Calculated properties

## Mg2ZnSeS2 [Cmc21, orthorhombic]
r²SCAN results
powder d: 2.09 pm/V
largest d with pump and harmonic polarised alike: 3.54 pm/V
Miller ratio: 0.051 pm/V

## AlVO4 [C2221]
r²SCAN results
powder d: 2.33 pm/V
largest d with pump and harmonic polarised alike: 3.18 pm/V
Miller ratio: 0.760 pm/V

## defect chalcopyrite ZnGa2Se4 [I-4, tetragonal]
r²SCAN results
powder d: 30.3 pm/V
largest d with pump and harmonic polarised alike: 41.4 pm/V
Miller ratio: 0.161 pm/V

## beta-NaFeO2-type LiGaSe2
r²SCAN results
powder d: 9.78 pm/V
largest d with pump and harmonic polarised alike: 19.7 pm/V
Miller ratio: 0.125 pm/V

## sodalite-type Na4Ga3Ge3O12Cl
r²SCAN results
powder d: 0.99 pm/V
largest d with pump and harmonic polarised alike: 1.36 pm/V
refractive index: 1.582
Miller ratio: 0.293 pm/V

## KSb4F13 [I-4]
r²SCAN results
powder d: 0.22 pm/V
largest d with pump and harmonic polarised alike: 0.30 pm/V
Miller ratio: 0.055 pm/V

## NaAlO2 [Pna21, orthorhombic]
r²SCAN results
powder d: 0.25 pm/V
largest d with pump and harmonic polarised alike: 0.54 pm/V
Miller ratio: 0.075 pm/V

## Zn4P6N12Te [I-43m, cubic]
r²SCAN results
powder d: 2.65 pm/V
largest d with pump and harmonic polarised alike: 3.62 pm/V
refractive index: 2.106
Miller ratio: 0.065 pm/V

## Ge3(PO4)F3 [P1, triclinic]
r²SCAN results
powder d: 0.75 pm/V
largest d with pump and harmonic polarised alike: 1.41 pm/V
Miller ratio: 0.107 pm/V

## PbZrO4 [I41md, tetragonal]
r²SCAN results
powder d: 1.56 pm/V
largest d with pump and harmonic polarised alike: 2.43 pm/V
Miller ratio: 0.018 pm/V

## Li8SiO6 [P63cm, hexagonal]
r²SCAN results
powder d: 0.39 pm/V
largest d with pump and harmonic polarised alike: 0.77 pm/V
Miller ratio: 0.092 pm/V

## ZnBeTe2 [Pna21, orthorhombic]
r²SCAN results
powder d: 15.4 pm/V
largest d with pump and harmonic polarised alike: 34.5 pm/V
Miller ratio: 0.061 pm/V

## Ba4As2S [I-42d]
r²SCAN results
powder d: 10.0 pm/V
largest d with pump and harmonic polarised alike: 13.7 pm/V
Miller ratio: 0.037 pm/V

## Na4Al3Ge3O12Br sodalite
r²SCAN results
powder d: 0.59 pm/V
largest d with pump and harmonic polarised alike: 0.81 pm/V
refractive index: 1.541
Miller ratio: 0.228 pm/V

## PtAsP [P213, cubic]
r²SCAN results
powder d: 20.8 pm/V
largest d with pump and harmonic polarised alike: 28.4 pm/V
refractive index: 4.448
Miller ratio: 0.003 pm/V

## Rb(HF)(H2PO4) [Pna21, orthorhombic]
r²SCAN results
powder d: 0.05 pm/V
largest d with pump and harmonic polarised alike: 0.07 pm/V
Miller ratio: 0.030 pm/V